At the HSE06 level, Au₅K₇Sb₄O₁₆ (P2) (remark: doubtful: it includes the strain energy of another functional's geometry) shows an energy of formation of -1.12 eV/atom. According to PBEsol+D3(BJ), GaHgSbSe (R3m) has an energy of formation of -0.20 eV/atom. According to r2SCAN, HfGe₂ (P6/mmm) has an energy of formation of 0.10 eV/atom. At the HSE06 level, CoFe₄Se₈ (C2/m) (remark: doubtful: it includes the strain energy of another functional's geometry) shows an energy of formation of -0.29 eV/atom. According to AM05, HgAg₂SiSeTe₃ (Cm) (remark: doubtful: it includes the strain energy of another functional's geometry) has an energy of formation of -0.11 eV/atom. According to LDA, CoUP₂ (I4/mmm) (remark: doubtful) has an energy of formation of -0.85 eV/atom. According to PBEsol, Ba₂C₂Cl (C2/c) has an energy of formation of -0.77 eV/atom. Experimentally, WC (hexagonal, P-6m2) has a formation enthalpy of -9.1 kcal/mol. According to MACE-MPA-0 (machine-learned potential), WC (P6₃/mmc) has an energy of formation of -0.03 eV/atom. At the HSE06 level, GeSi5C5Sn (Pmm2) (remark: doubtful: it includes the strain energy of another functional's geometry) shows an energy of formation of 0.17 eV/atom. At the rVV10 level, Mg₈Te₃Se₅ (Cm) shows an energy of formation of -1.01 eV/atom. According to HSE06, Hf2Zr2SSe7 (P3m1) (remark: doubtful: it includes the strain energy of another functional's geometry) has an energy of formation of -1.57 eV/atom. At the MACE-MPA-0 (machine-learned potential) level, MoNb₅ (P3̄m1) shows an energy of formation of -0.04 eV/atom.